formula; space group; system; theory; remark; result
rutile SnO₂; -; Hf hopping between interstitial positions, path: the lowest for long-range travel along one line, charge +4; r2SCAN meta-GGA; not checked against measurements; "minimum eigenvalue of ΔPij = Pij(saddle) − ⟨Pij(ground state)⟩, averaged over orientations, P being the elastic dipole tensor (positive for expansion) -7.7 eV; intermediate principal value of the saddle-point elastic dipole tensor relative to the orientation-averaged ground state (positive = expansive) 4.7 eV; highest principal value of the activation elastic dipole tensor (saddle point minus orientation-averaged ground state, positive for expansion) 4.7 eV"
4H-SiC; P63mc; S on Si's site, 4H polytype, charge -1, spin 1/2, on the quasi-cubic site of Si, about Cs symmetry, nucleus: Si with 4 C at 1.88 to 1.89 Å, 1.88 Å from the atom with the most spin, mean of 2 alike; r2SCAN on HSE06 geometries; -; atomic spin population (Voronoi partitioning) 0.015 electrons
hydrogenated amorphous silicon-carbon alloy (a-SiC:H) with 42 at.% H (model composition Si₄₀C₄₄H₆₀); -; reaction Si-C + H2S → Si-SH + H-C of one molecule with one Si-C bond, at one 1.9 Å bond picked for a low transition state, with the attacked Si bonded to 4 C, and the leaving C to 4 Si at angles of 86°, 121° and 122° to the bond; PBE0-D3(BJ) on r2SCAN+rVV10 geometries; "the same calculation in r2SCAN+rVV10 missed its lab check on reaction energies; the glass is a bond-switching model"; product-state energy with the free molecule plus empty glass as the zero of energy (negative = more stable) 1.09 eV
amorphous gallium zinc oxide with an atomic Ga:Zn ratio of 1:1; -; "Zn atom (neighbours O at 1.97, 2.07, 2.08 and 2.22 Å; H at 1.65 Å; nearest metal Zn at 2.97 Å; 1.65 Å from the defect) at interstitial H (charge -1; as H on metal; nearest metals Zn at 1.7 Å, Zn at 1.8 Å, Ga at 3.0 Å, Ga at 3.1 Å and Ga at 3.1 Å)"; HSE06 ΔSCF on r2SCAN geometries; "not checked against measurements; a learned potential made the glass; usually not the lowest form at this charge; without the cell's charged background, about 0.2 eV higher per unit of positive charge"; Zn 2p core-level binding energy shift relative to the Zn average in the defect-free film -0.63 eV